At the PET-OMat-S (machine-learned potential) level, orthorhombic HfZrGe2Si2 in F222 shows a ΔE_mix vs. F222 ZrGeSi and F222 HfGeSi of 0.336 meV per atom.